Simulation summary

r²SCAN gives tetragonal barium gold germanide BaAu2Ge2 (#139) a per-atom electron population of the occupied Ge(4p) states of 3.2 and a centre of gravity of the occupied Ge 4p states with respect to the Fermi energy of -3.06 eV. r²SCAN gives NiIrCu2 (P4mm) a per-atom electron population of the occupied Ni(3d) states of 8.8, a centre of gravity of the occupied Ni 3d states with respect to the Fermi energy of -2.16 eV, a per-atom electron population of the occupied Ir(5d) states of 8.0, a centre of gravity of the occupied Ir 5d states with respect to the Fermi energy of -3.46 eV, a per-atom electron population of the occupied Cu(3d) states of 9.8 and a centre of gravity of the occupied Cu 3d states with respect to the Fermi energy of -2.87 eV. r²SCAN predicts that RbBa2AcF8 (I-4m2) has a per-atom electron population of the occupied Ac(5f) states of 0.4, a centroid of the occupied Ac 5f PDOS (E_VBM = 0) of -0.73 eV, a per-atom electron population of the occupied F(2p) states of 5.7 and a centroid of the occupied F 2p PDOS (E_VBM = 0) of -0.66 eV. r²SCAN gives rhombohedral intermetallic V2Co3Ga2 (#166) a per-atom electron population of the occupied Ga(4p) states of 2.5 and a centre of gravity of the occupied Ga 4p states with respect to the Fermi energy of -3.77 eV. r²SCAN+rVV10 predicts that triclinic C13H11N3O2S (#2) has a per-atom electron population of the occupied C(2p) states of 2.9, a centroid of the occupied C 2p PDOS (E_VBM = 0) of -4.44 eV, a per-atom electron population of the occupied H(1s) states of 0.7, a centroid of the occupied H 1s PDOS (E_VBM = 0) of -5.31 eV, a per-atom electron population of the occupied O(2p) states of 4.8 and a centroid of the occupied O 2p PDOS (E_VBM = 0) of -3.74 eV. r²SCAN gives Na2TiSe3 (C2/m) a per-atom electron population of the occupied Ti(3d) states of 2.5, a centroid of the occupied Ti 3d PDOS (E_VBM = 0) of -2.49 eV, a per-atom electron population of the occupied Se(4p) states of 4.9 and a centroid of the occupied Se 4p PDOS (E_VBM = 0) of -2.15 eV. r²SCAN+rVV10 gives monoclinic cesium beryllium sulfide Cs2BeS2 (#14) a per-atom electron population of the occupied Cs(5p) states of 5.9, a centroid of the occupied Cs 5p PDOS (E_VBM = 0) of -8.13 eV, a per-atom electron population of the occupied S(3p) states of 5.0 and a centroid of the occupied S 3p PDOS (E_VBM = 0) of -1.43 eV. r²SCAN gives orthorhombic intermetallic Y3ScCu2 (#26) a per-atom electron population of the occupied Y(4d) states of 2.2, a centre of gravity of the occupied Y 4d states with respect to the Fermi energy of -1.46 eV, a per-atom electron population of the occupied Sc(3d) states of 1.7, a centre of gravity of the occupied Sc 3d states with respect to the Fermi energy of -1.18 eV, a per-atom electron population of the occupied Cu(3d) states of 9.7 and a centre of gravity of the occupied Cu 3d states with respect to the Fermi energy of -3.40 eV. r²SCAN+rVV10 predicts that monoclinic Ca6Ge2NS (#14) has a per-atom electron population of the occupied S(3p) states of 5.4 and a centre of gravity of the occupied S 3p states with respect to the Fermi energy of -3.59 eV. r²SCAN gives cubic chromium manganese rhodium germanide CrMnRhGe (#216) a per-atom electron population of the occupied Cr(3d) states of 5.2, a centre of gravity of the occupied Cr 3d states with respect to the Fermi energy of -2.76 eV, a per-atom electron population of the occupied Mn(3d) states of 5.5, a centre of gravity of the occupied Mn 3d states with respect to the Fermi energy of -3.47 eV, a per-atom electron population of the occupied Rh(4d) states of 8.4 and a centre of gravity of the occupied Rh 4d states with respect to the Fermi energy of -3.56 eV. r²SCAN predicts that orthorhombic tantalum vanadium antimonide Ta2VSb (#40) has a per-atom electron population of the occupied Ta(5d) states of 4.2, a centre of gravity of the occupied Ta 5d states with respect to the Fermi energy of -2.17 eV, a per-atom electron population of the occupied V(3d) states of 4.0, a centre of gravity of the occupied V 3d states with respect to the Fermi energy of -1.39 eV, a per-atom electron population of the occupied Sb(5s) states of 1.4 and a centre of gravity of the occupied Sb 5s states with respect to the Fermi energy of -11.05 eV. r²SCAN gives orthorhombic AsMnS (#31) a per-atom electron population of the occupied S(3p) states of 4.7 and a centre of gravity of the occupied S 3p states with respect to the Fermi energy of -4.62 eV. r²SCAN+rVV10 predicts that Cs3Ce3ThSe8 (R-3m) has a per-atom electron population of the occupied Th(5f) states of 0.6, a centroid of the occupied Th 5f PDOS (E_VBM = 0) of -2.10 eV, a per-atom electron population of the occupied Se(4p) states of 4.7 and a centroid of the occupied Se 4p PDOS (E_VBM = 0) of -2.62 eV. r²SCAN gives tetragonal ordered NiGa0.5Al0.5 (#123) a per-atom electron population of the occupied Ni(3d) states of 8.9, a centre of gravity of the occupied Ni 3d states with respect to the Fermi energy of -2.31 eV, a per-atom electron population of the occupied Ga(4s) states of 1.1, a centre of gravity of the occupied Ga 4s states with respect to the Fermi energy of -7.92 eV, a per-atom electron population of the occupied Ga(4p) states of 2.4 and a centre of gravity of the occupied Ga 4p states with respect to the Fermi energy of -4.75 eV. r²SCAN predicts that tetragonal titanium platinum antimonide TiPt6Sb (#123) has a per-atom electron population of the occupied Ti(3d) states of 2.7, a centre of gravity of the occupied Ti 3d states with respect to the Fermi energy of -3.48 eV, a per-atom electron population of the occupied Pt(5d) states of 9.0, a centre of gravity of the occupied Pt 5d states with respect to the Fermi energy of -3.86 eV, a per-atom electron population of the occupied Sb(5s) states of 1.7 and a centre of gravity of the occupied Sb 5s states with respect to the Fermi energy of -10.64 eV. r²SCAN+U predicts that Li4Ni5Co3O16 (Cm) has a per-atom electron population of the occupied Ni(3d) states of 8.0, a centroid of the occupied Ni 3d PDOS (E_VBM = 0) of -3.58 eV, a per-atom electron population of the occupied Co(3d) states of 6.9, a centroid of the occupied Co 3d PDOS (E_VBM = 0) of -3.77 eV, a per-atom electron population of the occupied O(2p) states of 5.0 and a centroid of the occupied O 2p PDOS (E_VBM = 0) of -3.39 eV.